Crystal & System & Functional & Remark & Result \\
\hline
indium gallium oxide (amorphous, 3 In per 1 Ga) & O atom (of those within 4 Å) whose 1s level changes most at an O vacancy (charge +2) & r2SCAN with half a core hole & such values missed their lab check; a learned potential made the glass; some sites aren't minima in HSE06; some sites include a lasting rearrangement of the glass & SD (1σ) of the shift in O K-edge XANES centroid energy over 35 sites 0.27 eV; defect-induced shift of the O K-edge XANES centroid for the same atom (mean of the 7 sites with 2 In + 1 Ga coordination) -0.02 eV; defect-induced shift of the O K-edge XANES centroid for the same atom (mean of the 6 sites with 2 In + 2 Ga coordination) -0.24 eV; average defect-induced shift in the spectral centroid of the O K edge, same atom with and without the defect, for the 6 absorbing sites bonded to 3 In 0.00 eV; defect-induced shift of the O K-edge XANES centroid for the same atom (mean of the 6 sites with 3 In + 1 Ga coordination) -0.28 eV; average defect-induced shift in the spectral centroid of the O K edge, same atom with and without the defect, for the 8 absorbing sites bonded to 4 In -0.27 eV \\
indium gallium oxide (amorphous, 2 In per 1 Ga) & O atom (of those within 4 Å) whose 1s level changes most at an O vacancy (charge +2) & r2SCAN with half a core hole & such values missed their lab check; a learned potential made the glass; some sites aren't minima in HSE06; some sites include a lasting rearrangement of the glass & SD (1σ) of the shift in O K-edge XANES centroid energy over 35 sites 0.33 eV; defect-induced shift of the O K-edge XANES centroid for the same atom (mean of the 11 sites with 2 In + 1 Ga coordination) -0.15 eV; defect-induced shift of the O K-edge XANES centroid for the same atom (mean of the 7 sites with 2 In + 2 Ga coordination) -0.20 eV; average defect-induced shift in the spectral centroid of the O K edge, same atom with and without the defect, for the 5 absorbing sites bonded to 3 In -0.06 eV; defect-induced shift of the O K-edge XANES centroid for the same atom (mean of the 6 sites with 3 In + 1 Ga coordination) -0.36 eV; defect-induced shift of the O K-edge XANES centroid for the same atom (mean of the 4 sites with 1 In + 2 Ga coordination) 0.12 eV \\